DFT results

* H$_{2}$ on the (110) surface of molybdenum precovered with 7.1 fluorine atoms per nm², 1.12 nm² cell: rev-vdW-DF2 (remark: the layer rearranges into a higher form than its reference, and a lower one may exist) shortest bond from adsorbate H to surface Mo 1.91 Å, H-H bond length within the adsorbate 0.86 Å